Simulation summary

Sr3Pd2In9 (Immm) by r2SCAN => Pd–In nearest-neighbor distance 2.80 Å, minimum In–In interatomic distance 2.91 Å, Sr–Pd nearest-neighbor distance 3.43 Å, Sr–In nearest-neighbor distance 3.48 Å
C₁₄H₂₁NO₄ (P1̄) by r²SCAN+rVV10 => C–H nearest-neighbor distance 1.08 Å, O–N nearest-neighbor distance 1.28 Å, C–O nearest-neighbor distance 1.35 Å, minimum C–C interatomic distance 1.39 Å
Sc₃CoSn₃ (C2/m) by r2SCAN => Co–Sn nearest-neighbor distance 2.52 Å, Sc–Sn nearest-neighbor distance 2.87 Å, Sc–Co nearest-neighbor distance 2.88 Å
MgIr₂In (Fm3̄m) by r2SCAN => Ir–In nearest-neighbor distance 2.73 Å, Mg–Ir nearest-neighbor distance 2.73 Å
VMn3Ir12 (P4/mmm) by r2SCAN => minimum Ir–Ir interatomic distance 2.67 Å, V–Ir nearest-neighbor distance 2.67 Å, Mn–Ir nearest-neighbor distance 2.70 Å
Sc2Fe2C3 (C2/m) by r2SCAN => Fe–C nearest-neighbor distance 1.83 Å, Sc–C nearest-neighbor distance 2.24 Å
La₂NiIr₃Si₄ (P4̄m2) by r2SCAN => Ir–Si nearest-neighbor distance 2.44 Å, Ni–Si nearest-neighbor distance 2.44 Å, La–Ir nearest-neighbor distance 3.20 Å
Cs3Ga2F9 (P63/mmc) by r2SCAN => Ga–F nearest-neighbor distance 1.83 Å, Cs–F nearest-neighbor distance 3.04 Å